Calculated properties

- KSrSnCl₅ (C2/c, no. 15): r²SCAN+rVV10 band centre from the valence band top (filled shells, Cl 3p) -2.23 eV